Within DFT (PBEsol), diffusion of the O interstitial or interstitialcy along the Σ5 (210)[001] symmetric tilt grain boundary in rock-salt TiN (remark: not checked against measurements) is found to have a migration barrier along [001] of 0.59 eV, a migration barrier along [1-20] of 2.74 eV, a lowest-direction migration energy relative to bulk of -0.25 eV and a migration barrier in the easiest direction minus the bulk's, plus the segregation energy of -5.47 eV.
Within PBEsol on rescaled r²SCAN geometries (VASP), interstitial Cu at the coherent twin boundary on (111) in BAs (boron arsenide) (space group #216) (rotation twin, charge state +1, relative to its most stable bulk site on the lower-energy side of the polar boundary) (remark: not checked against measurements; uncertain by about 0.005 eV from the potential step across the fault) is found to have a defect site energy at a distance of 2.5 Å from the central plane of the fault in the cation-face direction (coordination: 4 B) of 0.007 eV and a site energy at 3.1 Å from the fault center toward the anion face, next to 4 B of -0.008 eV.